First-principles data

crystal, space group, system, theory, remark, result
CoV3, Pm-3n, uniaxially strained by +2% along [110], HSE, "doubtful: the average over energy may be far from the value at the Fermi level itself, and can even change the other way", density of states within about 0.2 eV of the Fermi level 0.346 states/eV per atom
CuMo2Nb3, P4/mmm, -, HISS, -, density of states within about 0.2 eV of the Fermi level 0.676 states/eV per atom
Cd3V, Pm-3m, -, AM05, not the ground state, density of states within about 0.2 eV of the Fermi level 1.023 states/eV per atom; mean Fermi velocity 2.940 10⁵ m/s; spin polarisation near the Fermi level 26.81 %; largest spin moment on one atom 2.481 μB
Al4Co2IrPt, R-3m, -, HSE, -, density of states within about 0.2 eV of the Fermi level 0.219 states/eV per atom; spin polarisation near the Fermi level 3.30 %; largest spin moment on one atom 1.554 μB
Si2Zr, Cmcm, "(010) biaxial strain, ε_∥ = +2%, ε_⊥ = 0", r²SCAN, -, "density of states within about 0.2 eV of the Fermi level 0.246 states/eV per atom; energy relative to the unstrained cell 14.03 meV/atom; mean in-plane stress, positive in tension 6.435 GPa"
Ag6CdGa, P4/mmm, -, r2SCAN+SOC, -, density of states within about 0.2 eV of the Fermi level 0.292 states/eV per atom
NbRe2Se2Te4, P3m1, -, r²SCAN, -, density of states within about 0.2 eV of the Fermi level 0.529 states/eV per atom; spin polarisation near the Fermi level 17.20 %; largest spin moment on one atom 0.883 μB
Cu5Ge, R32, +0.75% uniaxial strain along [11-20], vdW-DF3-opt2, -, density of states within about 0.2 eV of the Fermi level 0.277 states/eV per atom
Hf4RhRu, P4/mmm, -, LDA, -, density of states within about 0.2 eV of the Fermi level 0.776 states/eV per atom
CCr2Ga MAX phase, -, uniaxially strained by +3% along [0001], vdW-DF-cx, -, density of states within about 0.2 eV of the Fermi level 0.832 states/eV per atom
trigonal BaSi2, -, uniaxially strained by -0.8% along [11-20], HSE, -, density of states within about 0.2 eV of the Fermi level 0.207 states/eV per atom; mean Fermi velocity 6.724 10⁵ m/s
Ni3AgSn2Sb, Cm, -3% biaxial strain in the (100) plane, optB86b-vdW, -, density of states within about 0.2 eV of the Fermi level 0.486 states/eV per atom
Cu2S3, R-3m, -, LDA, -, density of states within about 0.2 eV of the Fermi level 0.592 states/eV per atom
Fe3Ir, P4/mmm, -, WC, -, density of states within about 0.2 eV of the Fermi level 0.799 states/eV per atom; mean Fermi velocity 3.059 10⁵ m/s; spin polarisation near the Fermi level 3.59 %; largest spin moment on one atom 2.677 μB
Cu2GaMn, Fm-3m, starting from the Fm-3m structure, LDA, -, density of states within about 0.2 eV of the Fermi level 0.353 states/eV per atom; mean Fermi velocity 7.001 10⁵ m/s; spin polarisation near the Fermi level -1.98 %; largest spin moment on one atom 3.137 μB
Mo4Nb2W, Fmm2, -, LAK, -, density of states within about 0.2 eV of the Fermi level 0.510 states/eV per atom